formula & space group & functional & result \\
\hline
Zr10Ge6C & P-31m, no. 162 & DFT (r2SCAN) & ε1 at 633 nm 9.1; absorptive part ε2 of the complex permittivity for 633 nm light 18 \\
Np3InNa4N8 & C2/m, no. 12 & DFT (r2SCAN) & net spin moment with SOC 1.79 μB per formula unit \\
C7H5AlCl2O2 & P-1, no. 2 & r2SCAN+rVV10 & number of electrons in occupied 3p states per Al atom 0.8; band center ε_3p − E_VBM of occupied Al states -4.17 eV; number of electrons in occupied 1s states per H atom 0.7; band center ε_1s − E_VBM of occupied H states -4.93 eV; number of electrons in occupied 2p states per C atom 2.7; band center ε_2p − E_VBM of occupied C states -4.18 eV \\
CaCu3Al5 & Cmcm & DFT (r2SCAN) & small-sphere absorption in water over the 400–700 nm range 12 μm²/μm³; small-sphere absorption in water over the 700–1350 nm range 4.4 μm²/μm³ \\
AlZrPt2 & P6_3/mmc, no. 194 & DFT (r2SCAN) & reflectance at 450 nm 50 %; reflectance at 550 nm 38 %; reflectance at 633 nm 37 %; reflectance at 650 nm 37 % \\
PuInPbCl6 & P-31c, no. 163 & r2SCAN+U & mean atomic volume 34.4 Å³ per atom \\
MgGe2VO6 & P2_1/c, no. 14 & r2SCAN+U & bulk modulus B 122 GPa \\
Ac2NI2Cl & Ibam, no. 72 & hybrid DFT (HSE06) & theoretical band gap Eg 3.61 eV \\
ScFeRhSi2 & I-4m2 & DFT (r2SCAN) & ΔEf -0.76 eV/atom \\
C8H13NO6 & P2_1, no. 4 & r2SCAN+rVV10 & ΔEf -0.38 eV/atom \\
Au2Cu3Sc4 & C2/m, no. 12 & DFT (r2SCAN) & ρλ figure of merit along the worst transport axis 20.4 ×10⁻¹⁶ Ω m² \\
Pb3TeO4I2 & Amm2 & r2SCAN shifted to the HSE06 gap & photon energy at which the direct absorption coefficient reaches 1 μm⁻¹ 3.04 eV; theoretical absorption onset relative to the band gap 0.43 eV; photon energy at which the direct absorption coefficient reaches 10 μm⁻¹ 3.61 eV; direct contribution to the absorption coefficient at 589 nm 0.00 per μm; photovoltaic efficiency limit of a 0.5 μm film from direct optical transitions 3.6 % \\